* AsCo$_{2}$Te$_{2}$, 2D sheet, parallel-stacked bilayer, Te on top of Co: HSE06+D3(BJ) (remark: doubtful) work function Φ 5.0 eV
* ordered Sn$_{0.5}$Ge$_{0.5}$Te, 2D sheet, 180°-twisted bilayer with Sn directly above non-interfacial Te: HSE (remark: doubtful) work function Φ 4.9 eV
* Ni$_{2}$SnTe$_{2}$, 2D sheet: rev-vdW-DF2 work function Φ 5.1 eV